{"compound": "Tl4SnS3", "space_group": "I4cm, tetragonal", "method": "r2SCAN+rVV10", "density-of-states mass of the electrons [mₑ]": 0.72, "electron mass in the lightest direction [mₑ]": 0.22, "electron mass in the heaviest direction [mₑ]": 0.47, "electrons' distance to the next band at their edge [eV]": 0.37, "density-of-states mass of the holes [mₑ]": 0.46, "hole mass in the lightest direction [mₑ]": 0.20}
{"compound": "KCuMnS2", "space_group": "I-4m2, tetragonal", "method": "r2SCAN", "density-of-states mass of the electrons [mₑ]": 0.96, "electron mass in the lightest direction [mₑ]": 0.73, "electron mass in the heaviest direction [mₑ]": 1.72, "electrons' distance to the next band at their edge [eV]": 0.24, "density-of-states mass of the holes [mₑ]": 3.14, "hole mass in the lightest direction [mₑ]": 0.94}
{"compound": "LiZnP", "space_group": "P4/nmm, tetragonal", "method": "r2SCAN", "density-of-states mass of the electrons [mₑ]": 0.91, "electron mass in the lightest direction [mₑ]": 0.27, "electron mass in the heaviest direction [mₑ]": 0.79, "electrons' distance to the next band at their edge [eV]": 0.00, "density-of-states mass of the holes [mₑ]": 2.05, "hole mass in the lightest direction [mₑ]": 0.30}
{"compound": "vacancy-ordered double perovskite K2PdCl6", "method": "r2SCAN", "density-of-states mass of the electrons [mₑ]": 1.432, "electron mass in the lightest direction [mₑ]": 0.722, "electron mass in the heaviest direction [mₑ]": 0.722, "electrons' distance to the next band at their edge [eV]": 0.95, "density-of-states mass of the holes [mₑ]": 7.565, "hole mass in the lightest direction [mₑ]": 1.907}